hexagonal chromium dinitride(10-11) surface [P6$_{3}$/mmc], spin-restricted / DFT (r2SCAN) / workfunction: 4.36 eV
hexagonal Mg$_{2}$Ga(11-21) surface [P-62c] / DFT (r2SCAN) / surface energy: 0.86 J/m^2
monoclinic LaIn$_{3}$S$_{6}$ [P2$_{1}$/m] / DFT (r2SCAN) / first-stage gravimetric sulfur release capacity: 3.2 %
monoclinic Hf$_{2}$NiGa$_{3}$ [Cm] / DFT (r2SCAN) / calculated E$_{gap}$: 0.00 eV
orthorhombic CuCrRhSe$_{4}$ [Imma] / DFT (r2SCAN) / highest magnetic moment on any atom: 2.81 μB / saturation magnetization: 0.20 T / magnitude of the spin polarization at the Fermi level: 12 % / ferromagnetic stabilization energy relative to the lowest competing magnetic order: 10 meV per magnetic atom; vs observed: CuCrRhSe4 (spinel, Fd-3m): saturation moment per atom = 0.314 μB (4.5 K)
cubic Dy$_{4}$NiIn [F-43m] / DFT (r2SCAN) (remark: 4f moments left out) / magnetization M: 0.00 μ_B/atom
monoclinic K$_{2}$Sr$_{3}$Br$_{8}$ [C2/m] / derived from DFT (r²SCAN) / r²SCAN bandgap before the G₀W₀ correction: 5.22 eV
double perovskite Sr$_{2}$NdRuO$_{6}$(1 1 -3) surface / DFT (r2SCAN) / surface energy: 1.11 J/m^2